Simulation summary

r²SCAN-D4//ωB97X-D3(BJ) gives the process MgHCl(g) + e⁻ → MgCl(g) + H⁺(g) + 2e⁻ (remark: not checked against measurements) a thermodynamic threshold energy at 0 K of 16.42 eV.
PBE0-D3(BJ)//ωB97X-D3(BJ) gives the ionizing electron–Ni(OH) collision yielding OH⁺ + Ni + 2e in the gas phase (remark: not checked against measurements; the double hybrid and the other functionals disagree) a thermodynamic threshold energy at 0 K of 16.19 eV.